When Si-O bond breaking by H2SO4(aq) in SiO2 modeled as a SiF3-OSi(OH)3 cluster (associative mechanism, 3 additional explicit waters, preformed etchant complex at 1 mol/L) is calculated with r2SCAN-D4/SMD//B3LYP-D4 (remark: this method missed its lab check), the Gibbs energy of the product complex relative to the separated reactants (25 °C) is 33.8 kJ/mol.